Task: estimate the DFT-PBE result for the (010) surface of ZrPtSi [Pnma] (5.9 Å film).
Answer: surface energy γ 2.2 J/m2

Q: What does DFT-PBEsol give for a (112̄0)-oriented surface of trigonal CSi₇ [#156] (d_slab = 7.3 Å)?
A: The surface energy γ is 0.9 J/m2.

Q: What does DFT (LDA) give for a (110)-oriented surface of alpha′-CoFe (d_slab = 9.9 Å) (remark: doubtful: it includes the strain energy of another functional's geometry)?
A: The surface energy γ is 2.8 J/m2.

Q: What does DFT (LDA) give for a (0001)-oriented surface of hexagonal Mn₃Pt [#194] (d_slab = 4.0 Å) (remark: doubtful)?
A: The surface energy γ is 3.0 J/m2.

Q: What does DFT-PBE give for a (112̄0)-oriented surface of rhombohedral Ag₂Cu₃Cl₄Br [#160] (d_slab = 5.9 Å)?
A: The surface energy γ is -0.1 J/m2.

Measurements on ZrC (Fm-3m) find a mean surface energy of 0.9 J/m².
Task: estimate the DFT (LDA) result for a (001)-oriented surface of B1 ZrC (d_slab = 14.0 Å) (remark: doubtful: it includes the strain energy of another functional's geometry).
Answer: surface energy γ 2.0 J/m2

Task: estimate the PET-OMAD-S (machine-learned potential) result for a (010)-oriented surface of monoclinic CaMgC₄ [#8] (d_slab = 3.7 Å).
Answer: surface energy γ 0.3 J/m2

Q: What does DFT-PBE give for a (010)-oriented surface of orthorhombic GdScSi₂ [#38] (d_slab = 6.3 Å)?
A: The surface energy γ is 1.6 J/m2.